First-principles data

- NbMnP [Pnma]: LDA (VWN) computed band gap 0.00 eV
- AlBNSb [R3m, rhombohedral], Zn on the Al site, 25% Zn doping: DFT (PBEsol) (remark: doubtful) density of states within about 0.4 eV of the Fermi level 0.114 states/eV per atom
- Cr₄O₄BrCl₃, atomically thin sheet: HSEsol (remark: doubtful) electron affinity 4.06 eV
- AlCu [R3̄m, rhombohedral], (101̄0) surface plane, 4.0 Å slab: DFT (PBEsol) work function 4.52 eV
- tantalum digermanide [P6₂22, hexagonal], (0001) surface plane, 4.5 Å slab: MACE-MPA-0 (machine-learned potential) surface energy 1.35 J/m2
- HfZr₂N₃ [Immm, orthorhombic]: DFT (PBEsol) lattice constant a 3.205 Å, lattice constant b 4.531 Å, lattice constant c 9.627 Å, density 9.573 g/cm³, mean distance to the nearest neighbour 2.250 Å, shortest distance between two atoms 2.233 Å
- Mg2Cu3Ag [R-3m]: EAM (force field) volume 16.4 Å³/atom
- CuAgAl2Se4 [I-4], neutral Cu vacancy, 32-atom cell: DFT (PBEsol) mean outward shift of the defect site's first shell of neighbours -0.116 Å, largest shift of a host atom 0.137 Å